First-principles data

When CsBaHgSb (F-43m) is calculated with GGA-PBEsol, the lowest q = 0 optical phonon frequency ν_opt (minus sign if imaginary) is 38.07 cm⁻¹ and the extraordinary minus ordinary refractive index is 0.000.
When MgZrAuZn (F-43m) (on the lattice of MgZrAuAg) is calculated with r2SCAN meta-GGA, the N(E) within ~0.2 eV of E_F is 0.402 states/eV per atom and the mean carrier speed at the Fermi energy is 5.898 10⁵ m/s.
We ran DFT-LDA on Sc2SbTe (P-6m2) (on the lattice of Sc2SbSe) and found that its N(E) within ~0.2 eV of E_F is 0.496 states/eV per atom and its mean carrier speed at the Fermi energy is 4.538 10⁵ m/s.
When Fe2Pd2Al (R-3m) is calculated with PET-OMat-S (machine-learned potential), the bulk elastic modulus is 144 GPa.